{"compound": "Ta atom occupying an Ni site in amorphous Ni50Zr50", "system": "mean of the per-site values", "method": "DFT-r2SCAN", "remark": "this method missed its lab check; a learned potential made the glass; only 1 site gave a value; sites were chosen for an easy hop of the host's atom", "ΔQ relative to Ni self-diffusion (ΔEm − Eb, vacancy mechanism, Eb > 0 for attraction) [eV]": -0.22}